Computed values

Neutral Cl on the Pd site in PdSe6Cl2 [P21/c] (vs. pure elements, 36 atoms/cell) was studied in HSE06 (remark: doubtful: it includes the strain energy of another functional's geometry), where its energy of formation equals 3.00 eV. LaAgInGa [F-43m] was studied in PBEsol, where its formation energy per atom equals -0.42 eV atom⁻¹. Within HSE06, a N-for-C substitution (site 1 of 2) in ZrTi5C6 [C2/m] (1/18 substitution) is found to have an electronic DOS in a window of about ±0.4 eV centered on the Fermi energy of 0.108 states/eV per atom. Within r2SCAN, ordered Mg0.5Cd0.5SnO3 [R3] is found to have a density ρ of 6.442 g/cm^3, a mean nearest-neighbour (NN) spacing of 2.068 angstrom, a unit cell dimension a of 5.394 angstrom, a lattice constant c of 14.43 angstrom, an average distance from Cd to its 6 nearest neighbors of 2.346 angstrom and an average distance from Mg to its 6 nearest neighbors of 2.140 angstrom. Within SCAN, CaRh3Ge2 [P6/mmm] (remark: doubtful) is found to have an electronic DOS in a window of about ±0.4 eV centered on the Fermi energy of 0.411 states/eV per atom. Cs3Rb2AuBi2 [R-3m] was studied in HISS, where its calculated smallest direct gap equals 1.480 eV. Neutral Po on the Sc site in ScPoBr [Pmmn] (24-atom host supercell) was studied in optB88-vdW (remark: doubtful), where its net spin magnetization integrated over the cell equals 0.333 μB and its maximum atom-resolved spin moment equals 0.123 μB. Within MACE-MPA-0 (machine-learned potential), a Fe-for-Ru substitution in L21 NbRu2Al (1/16 substitution) is found to have a substitutional energy of 0.73 eV. NaBa4Ta3O12 [Im-3m] was studied in r2SCAN, where its calculated energy gap equals 3.55 eV. BaSrZn2O4 [Amm2] was studied in PBEsol (remark: doubtful: the cell and its end members may not have kept one structure), where its mixing enthalpy with respect to Cmcm BaZnO2 and Cmcm SrZnO2 equals 8.354 meV per atom. The (110) surface of TiCu2Ga [Fm-3m] (6.3 Å film) was studied in LDA (remark: doubtful: it includes the strain energy of another functional's geometry), where its γ_surf equals 1.98 J/m2. the Sc2SbS(10-10) surface [R-3m] (slab thickness = 9.9 Å) was studied in HSE06, where its electronic DOS in a window of about ±0.2 eV centered on the Fermi energy equals 0.433 states/eV per atom.